Calculated properties

Calculations on NbTiGe2Si2 (No. 5) with PET-MAD-S 1.6 (machine-learned potential) yield a V/N of 15 Å^3/atom. Calculations on Hf2GeNbO8 (Amm2) with PET-OMat-S (machine-learned potential) yield a V/N of 11 Å^3/atom. With PET-OMAD-S (machine-learned potential), we obtain for ordered Mg0.75Cd0.25O (No. 221) (biaxial ε∥ = +1%, (110) plane) a V/N of 11 Å^3/atom. Calculations on In3AlN4 (R3m) with PBE yield a V/N of 15 Å^3/atom.